First-principles data

compound	space group	method	result	experimental value
PaSr₂LiS₅	Cmc2₁	r2SCAN+rVV10	calculated min. direct gap 1.62 eV; bandgap calculated with spin–orbit coupling (SOC) 1.34 eV	-
C₁₄H₁₂O₅S	P1̄	HSE06	calculated min. direct gap 4.01 eV; bandgap calculated with spin–orbit coupling (SOC) 4.01 eV	-
CdCeCsSe₃	Cmcm	HSE06	calculated min. direct gap 3.11 eV	band gap 2.4 eV (orthorhombic)
NaCaCeF6	P3	HSE06	calculated min. direct gap 4.83 eV	-
KCs₃OBr₂	Immm	r2SCAN+rVV10	calculated min. direct gap 0.95 eV	-
HgAg₂Cl₄	I4̄	HSE06	calculated min. direct gap 2.30 eV; bandgap calculated with spin–orbit coupling (SOC) 2.05 eV; calculated smallest direct gap including spin–orbit coupling (SOC) 2.28 eV	-
LiYbAs	Pnma	HSE06	calculated min. direct gap 1.05 eV; bandgap calculated with spin–orbit coupling (SOC) 0.76 eV; calculated smallest direct gap including spin–orbit coupling (SOC) 0.76 eV	-
BaAg2SbSe4	I222	HSE06	calculated min. direct gap 0.20 eV	-
WLaBa₂O₆	P2₁/c	HSE06	calculated min. direct gap 0.97 eV	-
K2BaZn2O4	C2/m	HSE06	calculated min. direct gap 3.50 eV; bandgap calculated with spin–orbit coupling (SOC) 3.35 eV	-
LiRaFeF6	P312	HSE06	calculated min. direct gap 5.37 eV; bandgap calculated with spin–orbit coupling (SOC) 5.29 eV	-
CdC₆O₄Cl₂·3H₂O	C2/c	HSE06	calculated min. direct gap 2.25 eV; bandgap calculated with spin–orbit coupling (SOC) 2.11 eV	-